DFT results

low-density amorphous InGaZnO4 (5.53 g/cm³), O atom (neighbours In at 2.16 Å (which has 6 O), Zn at 2.21 Å (5 O), In at 2.24 Å (4 O), In at 2.25 Å (6 O); 3.24 Å from the defect) at an O vacancy holding one H (charge 0; as H on metal; the missing O was bonded to 1 In, 1 Ga and 1 Zn; nearest metals Ga at 1.7 Å, Zn at 2.2 Å, In at 2.6 Å, Zn at 3.1 Å and Zn at 3.5 Å); LAK on r2SCAN geometries (remark: a learned potential made the glass; this form is never the stable one in HSE06); integrated s spin density within the atom's PAW sphere: 0.006 electrons; p contribution to the atom's net spin in its projector augmented-wave (PAW) sphere: 0.063 electrons
amorphous 2:3:1 indium-gallium-zinc oxide, O atom (neighbours Ga at 1.82 Å (which has 4 O), Ga at 1.88 Å (3 O), Ga at 1.90 Å (5 O); 2.89 Å from the defect) at an O vacancy with one H 2.3 Å away (charge 0; as H on metal; the missing O was bonded to 2 Ga and 1 Zn; the metals nearest to the vacant site are Ga at 1.6 Å, Zn at 2.6 Å, Ga at 2.9 Å, Zn at 3.4 Å and Ga at 3.4 Å); DFT-r2SCAN (remark: a learned potential made the glass; this form is never the stable one in HSE06); integrated s spin density within the atom's PAW sphere: 0.007 electrons; p contribution to the atom's net spin in its projector augmented-wave (PAW) sphere: 0.051 electrons